Calculated properties

Compound, Symmetry, System, Functional, Remark, ΔE_f [eV]
rhombohedral Cu3Ni3S8, R-3m, "Cu_Ni^×, 28-site supercell, all Δμ = 0 relative to the elemental phases", LDA, doubtful: it includes the strain energy of another functional's geometry, 0.84